DFT results

hybrid DFT (HSE06) run on CoTeMoO6, nanosheet finished: calculated largest E_g near the Fermi energy = 3.456 eV, calculated gap between the highest occupied and lowest unoccupied levels = 3.456 eV, largest single-site spin moment (m_max) = 2.708 μ_B
DFT (PBEsol) run on Rh8PbGe5Si2 (P1), close pair (remark: doubtful: the reference from which the result counts may be unsound) finished: binding energy E_b of the defect pair (negative for attraction) = -0.075 eV
hybrid DFT (HSE06) run on Cs4BeAsP (R3m) finished: bulk modulus B = 14 GPa
r²SCAN+SOC run on (11-20) In2TaTi3C2 surface (P3m1, no. 156), slab thickness = 7.8 Å finished: mean density of states in a window of roughly ±0.2 eV centred on E_F = 0.633 states/eV per atom
mTASK run on Zr3Se, (110) film, about 8 Å thick, with Hf for the outermost Zr finished: calculated E_g = 0.00 eV
DFT-LDA run on AuCu3ZrLi (R3m, no. 160) (remark: doubtful: it includes the strain energy of another functional's geometry) finished: formation enthalpy = -0.19 eV per atom
TASK run on (100) RbCl2 surface (I4/mmm, no. 139), slab thickness = 9.0 Å finished: ionization potential (IP) = 6.18 eV
DFT (PBEsol) run on Mo3TaTi2 (P3m1, no. 156), neutral Ti antisite on the Ta site, 36-atom supercell, elemental reference states finished: E_f = 0.07 eV